First-principles data

1. rhombohedral MgCd₃S₄ in No. 160: PET-OMAD-S (machine-learned potential) lowest optical phonon at the zone centre (negative if imaginary) 33.19 cm⁻¹
2. monoclinic HgBeZn₂S₂Se₂ in No. 3, shear strain of +1.5% between the [001] and [010] directions: PET-MAD-S 1.6 (machine-learned potential) lowest optical phonon at the zone centre (negative if imaginary) 44.15 cm⁻¹